We ran r2SCAN with half a core hole on an O atom (neighbours In at 2.09 Å (which has 5 O), In at 2.13 Å (5 O), In at 2.22 Å (6 O), In at 2.60 Å (6 O)) in non-crystalline In–Ga–Zn oxide with [In]:[Ga]:[Zn] = 10:1:1 (defect-free, quenched sample 6, 1 eV broadening, energy scale calibrated to ZnO's measured peak) (remark: not checked against measurements; a learned potential made the glass) and found that its peak cross-section of the O K-edge absorption (1st of 3 peaks) is 0.83 Mb, its peak cross-section of the O K-edge absorption (2nd of 3 peaks) is 1.02 Mb and its peak cross-section of the O K-edge absorption (3rd of 3 peaks) is 1.22 Mb.
When an O atom (of a hydroxyl; neighbours Ga at 1.92 Å (which has 5 O), In at 2.10 Å (5 O); H at 0.971 Å; 0.97 Å from the defect) at interstitial H (charge +1; as a hydroxyl; nearest metals Ga at 2.4 Å, In at 2.6 Å, Ga at 3.1 Å, Ga at 3.2 Å and In at 3.2 Å) in amorphous indium gallium oxide with an atomic In:Ga ratio of 1:2 (1 eV broadening, energy scale calibrated to ZnO's measured peak) is calculated with r2SCAN with a full core hole (remark: not checked against measurements; a learned potential made the glass; includes a lasting rearrangement of the glass), the peak cross-section of the O K-edge absorption (the only peak) is 1.84 Mb.